When the H interstitial in rhombohedral C3 N6 Sc2 (R-3c) is calculated with HSE06, the (+/-) CTL above the VBM is 2.94 eV and the (+/-) CTL below the CBM is 1.73 eV.
We ran r2SCAN+rVV10 with HSE06 band edges on a F atom occupying an O lattice site in orthorhombic O1 Sn1 (Pmn21) and found that its (+/-) CTL above the VBM is 1.75 eV and its (+/-) CTL below the CBM is 0.33 eV.
We ran HSE06 on a Ti atom occupying a Mg lattice site in cubic Mg1 O1 (Fm-3m) and found that its (2+/+) CTL above the VBM is 3.01 eV, its (2+/+) CTL below the CBM is 3.53 eV, its (+/0) CTL above the VBM is 4.89 eV and its (+/0) CTL below the CBM is 1.65 eV.
We ran DD-RSH-CAM on As on S's site in DyPS4 (I41/acd) (site 32g at 0.09 0.11 0.0) (remark: 4f levels left out) and found that its (3+/+) CTL above the VBM is 0.50 eV, its (3+/+) CTL below the CBM is 3.21 eV, its (+/-) CTL above the VBM is 1.99 eV and its (+/-) CTL below the CBM is 1.71 eV.
When a Sn atom occupying a Bi lattice site in orthorhombic Bi3 Ga1 S6 (Cmc21) (site 8b at 0.19 0.4 0.07) is calculated with r2SCAN+rVV10 with HSE06 band edges, the (+/-) CTL above the VBM is 1.11 eV and the (+/-) CTL below the CBM is 1.03 eV.
When a vacant O site in orthorhombic Al2 Ca2 Hf2 O9 (Pbcn) (site 8d at 0.01 0.23 0.93) is calculated with r2SCAN with HSE06 band edges (remark: further charges may be stable), the (2+/0) CTL above the VBM is 3.89 eV, the (2+/0) CTL below the CBM is 2.96 eV, the (0/-) CTL above the VBM is 6.14 eV, the (0/-) CTL below the CBM is 0.70 eV, the (-/2-) CTL above the VBM is 6.25 eV and the (-/2-) CTL below the CBM is 0.59 eV.
We ran DD-RSH-CAM on Sn on Bi's site in CaBi2HfO6 (R3) (site 3a at 0 0 0.71) and found that its (+/-) CTL above the VBM is 2.67 eV and its (+/-) CTL below the CBM is 2.29 eV.
We ran HSE06 on a F atom occupying a Se lattice site in tetragonal Cu1 O1 Se1 Y1 (P4/nmm) and found that its (+/-) CTL above the VBM is 1.17 eV and its (+/-) CTL below the CBM is 1.26 eV.
We ran HSE06 on interstitial O in monoclinic Al4 Ge1 O8 (C2/m) and found that its (+/0) CTL above the VBM is 1.32 eV, its (+/0) CTL below the CBM is 4.62 eV, its (0/-) CTL above the VBM is 2.63 eV, its (0/-) CTL below the CBM is 3.32 eV, its (-/2-) CTL above the VBM is 2.95 eV and its (-/2-) CTL below the CBM is 2.99 eV.
We ran PBE0 on Al on Si's site next to Al on Si's site in β-Si3N4 (P63/m) and found that its (0/-) CTL above the VBM is 0.90 eV and its (-/2-) CTL above the VBM is 1.98 eV.
When a Ho atom occupying a La lattice site in orthorhombic Bi2 La4 S9 (Pnma) (site 4c at 0.05 0.25 0.24) is calculated with HSE06 (remark: 4f levels left out), the (2+/0) CTL above the VBM is 0.37 eV and the (2+/0) CTL below the CBM is 1.33 eV.
We ran r2SCAN with HSE06 band edges on a Nd atom occupying a Ta lattice site in monoclinic N1 O1 Ta1 (C2/m) (site 4i at 0.1 0 0.21) (remark: 4f levels left out) and found that its (+/0) CTL above the VBM is 1.10 eV, its (+/0) CTL below the CBM is 2.28 eV, its (0/2-) CTL above the VBM is 1.58 eV and its (0/2-) CTL below the CBM is 1.80 eV.